Compound; Space group; Case; Functional; ⁷⁵As NQCC [MHz]; Spin density integrated over the atom's Voronoi cell [electrons]
zinc blende GaAs; F-43m, #216; point defect W_Ga, charge +1, spin 1, about Td symmetry, nucleus: As with 4 Ga at 2.45 to 2.46 Å, 6.18 Å from the atom with the most spin, mean of 12 alike; DD-PBE0 on HSE06 geometries; 12.0; 0.003